Calculated properties

Ag4Cu3(0 0 1) (space group C2/m, No. 12), 22.6 Å thin film / EAM (force field) / surface formation energy: 1.00 J m⁻²
AgCd2AlSe4 (space group I-42m, No. 121), neutral krypton interstitial defect (Kr(i)), 32-atom simulation cell, with respect to the elemental phases / PET-MAD-S 1.6 (machine-learned potential) / defect formation enthalpy ΔHf: 2.87 eV
NbV5Mo2 (space group I4/mmm, No. 139) / PBEsol / electronic DOS in a window of about ±0.4 eV centered on the Fermi energy: 1.299 states/eV per atom
hexagonal Ni3In, indium-site zirconium (Zr(In)), on 1 of 6 sublattice sites / HSE06 (remark: doubtful: it includes the strain energy of another functional's geometry) / energy of substitution: -0.94 eV
SrAu2Cu (space group R-3m) / r2SCAN+SOC (remark: doubtful: it includes the strain energy of another functional's geometry) / formation energy from the elements: -0.50 eV/atom
NbW3C4 (space group Fmm2, No. 42) / LDA / electronic DOS in a window of about ±0.4 eV centered on the Fermi energy: 0.385 states/eV per atom
NaPd3Ge2 (space group Imma, No. 74), palladium-site gold (Au(Pd)) (site 2 of 2), on 1 of 18 sublattice sites / r²SCAN / lattice parameter a: 7.298 Å / cell length b: 10.04 Å / c-axis lattice parameter: 5.820 Å / ⟨dNN⟩ (dopant site, 4-fold coordination): 2.588 Å / relative change in mean atomic volume: 0.707 %
Hf2ZnC (space group R-3m, No. 166) / r²SCAN / electronic DOS in a window of about ±0.2 eV centered on the Fermi energy: 0.423 states/eV per atom / mean carrier speed at the Fermi energy: 4.400 10⁵ m/s
TiRhSi (space group Pnma), (100) surface, 9.3 Å film / r²SCAN / WF: 3.37 eV
SnSi3CGe3 (space group R3m) / PET-OMat-S (machine-learned potential) / compression modulus: 78 GPa
PdZrWSe6, sheet / r2SCAN+SOC (remark: doubtful) / WF: 5.63 eV
AlIn3Se4 (space group Cm) / r2SCAN+D3(BJ) / ρ: 5.040 g cm⁻³ / mean NN distance: 2.554 Å / lattice parameter a: 16.96 Å / cell length b: 3.938 Å / c-axis lattice parameter: 6.843 Å / lattice parameter β (conventional cell): 97.86 deg